Within r²SCAN, Cr in an interstitial position in wurtzite BeO is found to have a minimum Cr–O interatomic distance in charge state +4 of 1.82 Å, a minimum Cr–O interatomic distance in charge state +3 of 1.88 Å, a minimum Cr–O interatomic distance in charge state +2 of 1.90 Å, a minimum Cr–O interatomic distance in charge state +1 of 1.97 Å, a minimum Cr–O interatomic distance in charge state -2 of 1.87 Å and a minimum Cr–Be interatomic distance in charge state -3 of 1.79 Å.